When NaLa2AgSe4 (space group P2/m) is calculated with r²SCAN+rVV10 shifted to the HSE06 gap, the long-wavelength refractive index is 2.56, the clamped-ion dielectric permittivity ε(∞) is 6.54, the index of refraction at 589 nm is 2.78, the birefringence Δn at long wavelengths is 0.127, the optical anisotropy Δn (589 nm) is 0.162 and the E_onset (direct absorption, α = 1/μm) is 2.90 eV.

We ran r²SCAN+rVV10 shifted to the HSE06 gap on monoclinic rubidium zirconium bromide Rb2ZrBr8 (space group C2/m) and found that its long-wavelength refractive index is 1.90, its clamped-ion dielectric permittivity ε(∞) is 3.61, its index of refraction at 589 nm is 2.03, its birefringence Δn at long wavelengths is 0.481, its optical anisotropy Δn (589 nm) is 0.668 and its E_onset (direct absorption, α = 1/μm) is 3.20 eV.

When orthorhombic C8H2Cl2N2O2 (space group Pnma) is calculated with r²SCAN+rVV10 shifted to the HSE06 gap, the long-wavelength refractive index is 1.89, the clamped-ion dielectric permittivity ε(∞) is 3.57, the index of refraction at 589 nm is 2.01, the birefringence Δn at long wavelengths is 0.610, the optical anisotropy Δn (589 nm) is 0.770 and the Abbe number V_d is 7.4.

We ran r²SCAN shifted to the HSE06 gap on triclinic lithium niobium oxide Li11Nb12O36 (space group P1) and found that its long-wavelength refractive index is 2.15, its clamped-ion dielectric permittivity ε(∞) is 4.62, its index of refraction at 589 nm is 2.22, its birefringence Δn at long wavelengths is 0.091, its optical anisotropy Δn (589 nm) is 0.112 and its E_onset (direct absorption, α = 1/μm) is 2.82 eV.

We ran r²SCAN+U shifted to the HSE06 gap on monoclinic strontium cobalt iron oxide Sr6Co3FeO12 (space group C2) and found that its long-wavelength refractive index is 2.07, its clamped-ion dielectric permittivity ε(∞) is 4.30, its index of refraction at 589 nm is 2.17, its birefringence Δn at long wavelengths is 0.205, its optical anisotropy Δn (589 nm) is 0.269 and its E_onset (direct absorption, α = 1/μm) is 2.86 eV.

When MnPdS4 (space group Imma) is calculated with r²SCAN shifted to the HSE06 gap, the long-wavelength refractive index is 3.90, the clamped-ion dielectric permittivity ε(∞) is 15.2, the index of refraction at 589 nm is 4.55, the birefringence Δn at long wavelengths is 0.052, the optical anisotropy Δn (589 nm) is 0.033 and the E_onset (direct absorption, α = 1/μm) is 1.20 eV.

When tetragonal Sr3Sc2O5Br2 (space group I4/mmm) is calculated with r²SCAN+rVV10 shifted to the HSE06 gap, the long-wavelength refractive index is 1.90, the clamped-ion dielectric permittivity ε(∞) is 3.61, the index of refraction at 589 nm is 1.93, the birefringence Δn at long wavelengths is 0.001, the optical anisotropy Δn (589 nm) is 0.001 and the Abbe number V_d is 42.

When triclinic silver palladium gold chloride Ag2PdAuCl6 (space group P1) is calculated with r²SCAN+rVV10 shifted to the HSE06 gap, the long-wavelength refractive index is 2.36, the clamped-ion dielectric permittivity ε(∞) is 5.59, the index of refraction at 589 nm is 2.95, the birefringence Δn at long wavelengths is 0.422, the optical anisotropy Δn (589 nm) is 1.440 and the E_onset (direct absorption, α = 1/μm) is 1.44 eV.